{"compound": "O + In system (two neutral atoms in free space)", "system": "lowest-lying state found, measured from the free-atom dissociation limit", "method": "scalar-relativistic Hartree-Fock", "remark": "not checked against measurements", "interaction energy (1.1 Å apart) [eV]": 40.05, "interaction energy (1.2 Å apart) [eV]": 24.27, "interaction energy (1.3 Å apart) [eV]": 14.05, "interaction energy (1.4 Å apart) [eV]": 7.595, "interaction energy (1.5 Å apart) [eV]": 3.657, "interaction energy (1.6 Å apart) [eV]": 1.308}
{"compound": "Mg + Ca system (two neutral atoms in free space)", "system": "lowest-lying state found, measured from the free-atom dissociation limit", "method": "scalar-relativistic ωB97M-V", "remark": "not checked against measurements", "interaction energy (0.4 Å apart) [eV]": 1121.3, "interaction energy (0.45 Å apart) [eV]": 812.4, "interaction energy (0.5 Å apart) [eV]": 597.5, "interaction energy (0.6 Å apart) [eV]": 345.2, "interaction energy (0.7 Å apart) [eV]": 217.3, "interaction energy (0.8 Å apart) [eV]": 147.2}
{"compound": "Si + Br system (two neutral atoms in free space)", "system": "lowest-lying state found, measured from the free-atom dissociation limit", "method": "scalar-relativistic r²SCAN", "remark": "not checked against measurements", "interaction energy (1.8 Å apart) [eV]": -1.566, "interaction energy (2 Å apart) [eV]": -3.475}
{"compound": "an isolated pair of neutral Zn and Tc atoms", "system": "lowest electronic state found, relative to the separate atoms", "method": "scalar-relativistic ωB97M-V", "remark": "not checked against measurements", "interaction energy (0.3 Å apart) [eV]": 8201.5, "interaction energy (0.35 Å apart) [eV]": 5518.5, "interaction energy (0.4 Å apart) [eV]": 3817.9, "interaction energy (0.45 Å apart) [eV]": 2731.5, "interaction energy (0.5 Å apart) [eV]": 2012.2, "interaction energy (0.6 Å apart) [eV]": 1062.9}
{"compound": "P + Cr system (two neutral atoms in free space)", "system": "lowest-lying state found, measured from the free-atom dissociation limit", "method": "scalar-relativistic CCSD(T)", "remark": "not checked against measurements", "interaction energy (1.2 Å apart) [eV]": 25.44, "interaction energy (1.3 Å apart) [eV]": 16.07, "interaction energy (1.4 Å apart) [eV]": 9.549, "interaction energy (1.5 Å apart) [eV]": 5.105, "interaction energy (1.6 Å apart) [eV]": 2.317, "interaction energy (1.8 Å apart) [eV]": -0.792}
{"compound": "Ba + Ta system (two neutral atoms in free space)", "system": "lowest-lying state found, measured from the free-atom dissociation limit", "method": "scalar-relativistic MP2", "remark": "not checked against measurements", "interaction energy (0.4 Å apart) [eV]": 8608.4, "interaction energy (0.7 Å apart) [eV]": 1339.9, "interaction energy (0.8 Å apart) [eV]": 794.6, "interaction energy (0.9 Å apart) [eV]": 492.6, "interaction energy (1 Å apart) [eV]": 314.5, "interaction energy (1.1 Å apart) [eV]": 203.7}
{"compound": "Ca + Lu system (two neutral atoms in free space)", "system": "lowest-lying state found, measured from the free-atom dissociation limit", "method": "scalar-relativistic MP2", "remark": "not checked against measurements", "interaction energy (1 Å apart) [eV]": 135.6, "interaction energy (1.1 Å apart) [eV]": 88.32, "interaction energy (1.2 Å apart) [eV]": 59.40, "interaction energy (1.3 Å apart) [eV]": 40.76, "interaction energy (1.4 Å apart) [eV]": 28.11, "interaction energy (1.5 Å apart) [eV]": 19.67}
{"compound": "N + Cl system (two neutral atoms in free space)", "system": "lowest-lying state found, measured from the free-atom dissociation limit", "method": "scalar-relativistic r²SCAN", "remark": "not checked against measurements", "interaction energy (0.8 Å apart) [eV]": 68.40, "interaction energy (0.9 Å apart) [eV]": 36.54, "interaction energy (1 Å apart) [eV]": 18.29, "interaction energy (1.1 Å apart) [eV]": 8.012, "interaction energy (1.2 Å apart) [eV]": 2.337, "interaction energy (1.3 Å apart) [eV]": -0.706}
{"compound": "Ca + V system (two neutral atoms in free space)", "system": "lowest-lying state found, measured from the free-atom dissociation limit", "method": "scalar-relativistic ωB97M-V", "remark": "not checked against measurements", "interaction energy (1.8 Å apart) [eV]": 2.826, "interaction energy (2 Å apart) [eV]": 1.368, "interaction energy (2.2 Å apart) [eV]": 0.680, "interaction energy (2.4 Å apart) [eV]": 0.244}
{"compound": "an isolated pair of neutral Li and Br atoms", "system": "lowest electronic state found, relative to the separate atoms", "method": "scalar-relativistic CCSD(T)", "remark": "not checked against measurements", "interaction energy (0.45 Å apart) [eV]": 350.9, "interaction energy (0.5 Å apart) [eV]": 262.6, "interaction energy (0.6 Å apart) [eV]": 150.6, "interaction energy (0.7 Å apart) [eV]": 91.05, "interaction energy (0.8 Å apart) [eV]": 58.40, "interaction energy (0.9 Å apart) [eV]": 39.34}
{"compound": "an isolated pair of neutral Nb and I atoms", "system": "lowest electronic state found, relative to the separate atoms", "method": "scalar-relativistic PBE0", "remark": "not checked against measurements", "interaction energy (0.8 Å apart) [eV]": 625.6, "interaction energy (0.9 Å apart) [eV]": 398.6, "interaction energy (1 Å apart) [eV]": 264.2, "interaction energy (1.1 Å apart) [eV]": 178.2, "interaction energy (1.2 Å apart) [eV]": 121.0, "interaction energy (1.3 Å apart) [eV]": 82.82}
{"compound": "B + Ne system (two neutral atoms in free space)", "system": "lowest-lying state found, measured from the free-atom dissociation limit", "method": "scalar-relativistic LDA", "remark": "not checked against measurements", "interaction energy (2 Å apart) [eV]": 0.168, "interaction energy (2.2 Å apart) [eV]": 0.032, "interaction energy (2.4 Å apart) [eV]": -0.026, "interaction energy (2.6 Å apart) [eV]": -0.044}
{"compound": "an isolated pair of neutral B and Ga atoms", "system": "lowest electronic state found, relative to the separate atoms", "method": "scalar-relativistic Hartree-Fock", "remark": "not checked against measurements", "interaction energy (1.4 Å apart) [eV]": 4.910, "interaction energy (1.5 Å apart) [eV]": 2.493, "interaction energy (1.6 Å apart) [eV]": 0.924, "interaction energy (1.8 Å apart) [eV]": -0.585}
{"compound": "an isolated pair of neutral Si and Re atoms", "system": "lowest electronic state found, relative to the separate atoms", "method": "scalar-relativistic MP2", "remark": "not checked against measurements; lacks spin-orbit coupling, which matters here", "interaction energy (1.8 Å apart) [eV]": -0.570, "interaction energy (2 Å apart) [eV]": -2.045}
{"compound": "N + Se system (two neutral atoms in free space)", "system": "lowest-lying state found, measured from the free-atom dissociation limit", "method": "scalar-relativistic ωB97M-V", "remark": "not checked against measurements", "interaction energy (0.9 Å apart) [eV]": 62.38, "interaction energy (1 Å apart) [eV]": 34.44, "interaction energy (1.1 Å apart) [eV]": 17.37, "interaction energy (1.2 Å apart) [eV]": 7.254, "interaction energy (1.3 Å apart) [eV]": 1.478, "interaction energy (1.4 Å apart) [eV]": -1.626}
{"compound": "isolated system of two neutral sulfur atoms", "system": "lowest-lying state found, measured from the free-atom dissociation limit", "method": "scalar-relativistic Hartree-Fock", "remark": "not checked against measurements", "interaction energy (0.15 Å apart) [eV]": 9271.2, "interaction energy (0.2 Å apart) [eV]": 5351.0, "interaction energy (0.25 Å apart) [eV]": 3366.3, "interaction energy (0.3 Å apart) [eV]": 2287.9, "interaction energy (0.35 Å apart) [eV]": 1667.0, "interaction energy (0.4 Å apart) [eV]": 1211.9}
{"compound": "S + W system (two neutral atoms in free space)", "system": "lowest-lying state found, measured from the free-atom dissociation limit", "method": "scalar-relativistic CCSD(T)", "remark": "not checked against measurements; lacks spin-orbit coupling, which matters here", "interaction energy (0.9 Å apart) [eV]": 199.7, "interaction energy (1 Å apart) [eV]": 124.3, "interaction energy (1.1 Å apart) [eV]": 78.89, "interaction energy (1.2 Å apart) [eV]": 50.04, "interaction energy (1.3 Å apart) [eV]": 30.18, "interaction energy (1.4 Å apart) [eV]": 16.94}
{"compound": "Na + Os system (two neutral atoms in free space)", "system": "lowest-lying state found, measured from the free-atom dissociation limit", "method": "scalar-relativistic Hartree-Fock", "remark": "not checked against measurements; lacks spin-orbit coupling, which matters here", "interaction energy (0.9 Å apart) [eV]": 154.0, "interaction energy (1 Å apart) [eV]": 100.5, "interaction energy (1.1 Å apart) [eV]": 66.22, "interaction energy (1.2 Å apart) [eV]": 43.81, "interaction energy (1.3 Å apart) [eV]": 29.09, "interaction energy (1.4 Å apart) [eV]": 19.79}
{"compound": "B + Nb system (two neutral atoms in free space)", "system": "lowest-lying state found, measured from the free-atom dissociation limit", "method": "scalar-relativistic Hartree-Fock", "remark": "not checked against measurements", "interaction energy (0.9 Å apart) [eV]": 60.55, "interaction energy (1 Å apart) [eV]": 37.11, "interaction energy (1.1 Å apart) [eV]": 22.61, "interaction energy (1.2 Å apart) [eV]": 13.75, "interaction energy (1.3 Å apart) [eV]": 8.385, "interaction energy (1.4 Å apart) [eV]": 5.062}
{"compound": "Ar + Cu system (two neutral atoms in free space)", "system": "lowest-lying state found, measured from the free-atom dissociation limit", "method": "scalar-relativistic r²SCAN", "remark": "not checked against measurements", "interaction energy (0.5 Å apart) [eV]": 1004.7, "interaction energy (0.6 Å apart) [eV]": 543.7, "interaction energy (0.7 Å apart) [eV]": 299.7, "interaction energy (0.8 Å apart) [eV]": 175.2, "interaction energy (0.9 Å apart) [eV]": 108.2, "interaction energy (1 Å apart) [eV]": 69.27}
{"compound": "H + Cr system (two neutral atoms in free space)", "system": "lowest-lying state found, measured from the free-atom dissociation limit", "method": "scalar-relativistic Hartree-Fock", "remark": "not checked against measurements", "interaction energy (0.05 Å apart) [eV]": 4865.9, "interaction energy (0.07 Å apart) [eV]": 3094.0, "interaction energy (0.1 Å apart) [eV]": 1842.8, "interaction energy (0.125 Å apart) [eV]": 1305.4, "interaction energy (0.15 Å apart) [eV]": 974.3, "interaction energy (0.2 Å apart) [eV]": 596.4}
{"compound": "Pd + Cs system (two neutral atoms in free space)", "system": "lowest-lying state found, measured from the free-atom dissociation limit", "method": "scalar-relativistic LDA", "remark": "not checked against measurements", "interaction energy (0.8 Å apart) [eV]": 690.1, "interaction energy (0.9 Å apart) [eV]": 436.9, "interaction energy (1 Å apart) [eV]": 273.7, "interaction energy (1.1 Å apart) [eV]": 171.1, "interaction energy (1.2 Å apart) [eV]": 107.1, "interaction energy (1.3 Å apart) [eV]": 67.23}
{"compound": "an isolated pair of neutral Mo and Pt atoms", "system": "lowest electronic state found, relative to the separate atoms", "method": "scalar-relativistic MP2", "remark": "not checked against measurements; lacks spin-orbit coupling, which matters here; far from CCSD(T), as second order isn't enough", "interaction energy (1.6 Å apart) [eV]": 8.146, "interaction energy (1.8 Å apart) [eV]": -0.494}
{"compound": "P + Nb system (two neutral atoms in free space)", "system": "lowest-lying state found, measured from the free-atom dissociation limit", "method": "scalar-relativistic MP2", "remark": "not checked against measurements", "interaction energy (1.3 Å apart) [eV]": 26.98, "interaction energy (1.4 Å apart) [eV]": 16.24, "interaction energy (1.5 Å apart) [eV]": 8.728, "interaction energy (1.6 Å apart) [eV]": 3.485, "interaction energy (1.8 Å apart) [eV]": -2.263, "interaction energy (2 Å apart) [eV]": -4.246}
{"compound": "Mn + La system (two neutral atoms in free space)", "system": "lowest-lying state found, measured from the free-atom dissociation limit", "method": "scalar-relativistic CCSD(T)", "remark": "not checked against measurements", "interaction energy (1.5 Å apart) [eV]": 11.35, "interaction energy (1.6 Å apart) [eV]": 6.471}
{"compound": "Mg + Ba system (two neutral atoms in free space)", "system": "lowest-lying state found, measured from the free-atom dissociation limit", "method": "scalar-relativistic CCSD(T)", "remark": "not checked against measurements", "interaction energy (1.2 Å apart) [eV]": 66.49, "interaction energy (1.3 Å apart) [eV]": 48.79, "interaction energy (1.4 Å apart) [eV]": 35.69, "interaction energy (1.5 Å apart) [eV]": 26.08, "interaction energy (1.6 Å apart) [eV]": 19.15, "interaction energy (1.8 Å apart) [eV]": 10.68}
{"compound": "an isolated pair of neutral Cr and Y atoms", "system": "lowest electronic state found, relative to the separate atoms", "method": "scalar-relativistic Hartree-Fock", "remark": "not checked against measurements", "interaction energy (1.2 Å apart) [eV]": 50.36, "interaction energy (1.3 Å apart) [eV]": 33.67, "interaction energy (1.4 Å apart) [eV]": 22.97, "interaction energy (1.5 Å apart) [eV]": 16.06, "interaction energy (1.6 Å apart) [eV]": 11.47, "interaction energy (1.8 Å apart) [eV]": 6.233}
{"compound": "Y + Bi system (two neutral atoms in free space)", "system": "lowest-lying state found, measured from the free-atom dissociation limit", "method": "scalar-relativistic CCSD(T)", "remark": "not checked against measurements; lacks spin-orbit coupling, which matters here", "interaction energy (2 Å apart) [eV]": 5.402, "interaction energy (2.2 Å apart) [eV]": 0.899, "interaction energy (2.4 Å apart) [eV]": -1.157, "interaction energy (2.6 Å apart) [eV]": -1.896}
{"compound": "an isolated pair of neutral In and Os atoms", "system": "lowest electronic state found, relative to the separate atoms", "method": "scalar-relativistic Hartree-Fock", "remark": "not checked against measurements; lacks spin-orbit coupling, which matters here", "interaction energy (1.8 Å apart) [eV]": 11.13, "interaction energy (2 Å apart) [eV]": 4.723, "interaction energy (2.2 Å apart) [eV]": 1.484, "interaction energy (2.4 Å apart) [eV]": 0.104}
{"compound": "Al + Cr system (two neutral atoms in free space)", "system": "lowest-lying state found, measured from the free-atom dissociation limit", "method": "scalar-relativistic Hartree-Fock", "remark": "not checked against measurements", "interaction energy (0.45 Å apart) [eV]": 897.4, "interaction energy (0.5 Å apart) [eV]": 663.9, "interaction energy (0.6 Å apart) [eV]": 394.8, "interaction energy (0.7 Å apart) [eV]": 253.4, "interaction energy (0.8 Å apart) [eV]": 167.2, "interaction energy (0.9 Å apart) [eV]": 108.1}
{"compound": "Ru + Ir system (two neutral atoms in free space)", "system": "lowest-lying state found, measured from the free-atom dissociation limit", "method": "scalar-relativistic ωB97M-V", "remark": "not checked against measurements; lacks spin-orbit coupling, which matters here", "interaction energy (1.8 Å apart) [eV]": 0.266, "interaction energy (2 Å apart) [eV]": -1.872}
{"compound": "an isolated pair of neutral Ne and Mn atoms", "system": "lowest electronic state found, relative to the separate atoms", "method": "scalar-relativistic ωB97M-V", "remark": "not checked against measurements", "interaction energy (2.6 Å apart) [eV]": 0.210, "interaction energy (2.8 Å apart) [eV]": 0.118, "interaction energy (3 Å apart) [eV]": 0.061, "interaction energy (3.25 Å apart) [eV]": 0.023}